r2SCAN predicts that an O atom (bonded to 1 In and 2 Ga; 3.21 Å from the defect) at interstitial H (charge -1; as H on metal; nearest metals Zn at 1.8 Å, In at 2.0 Å, Ga at 2.8 Å, Ga at 3.1 Å and In at 3.2 Å) in amorphous InGaZnO4 (a-InGaZnO4) (remark: not checked against measurements; a learned potential made the glass; usually not the lowest form at this charge; without the cell's charged background, about 0.2 eV higher per unit of positive charge; with the core hole its sign may differ) has an initial-state O 1s core-level binding energy shift relative to the O average in the defect-free film of -0.39 eV and an O 1s BE shift (initial state only, same atom, defective minus pristine) of 0.16 eV.